First-principles data

According to r²SCAN+rVV10, a surface Ga atom (bonded to 3 N, and to Cl of the adsorbate; 0.1 Å below the adsorbate-free surface's top heavy atom; one of 2 alike) beside intact adsorbed ZrCl4 on bare GaN(10-10) (coverage 1.01 per nm²) has a distance from Ga to its nearest bonded N neighbour of 1.89 Å, a d_max(Ga–N) of 1.95 Å and a gallium–chlorine bond distance to the adsorbate of 2.34 Å.